Simulation summary

## YTiN₂ (space group R3̄m)
GGA-PBEsol results
remark: without LO-TO splitting
highest Γ-point phonon frequency: 591 cm-1

## Sc₂LiGa₃ (space group P3m1)
r²SCAN results
ρ_calc: 4.760 g/cm^3
average distance from each atom to its closest neighbor: 2.638 Å
length of lattice vector a: 4.291 Å
lattice constant c: 6.696 Å
average nearest-neighbor distance at the 10-coordinate Li site: 2.803 Å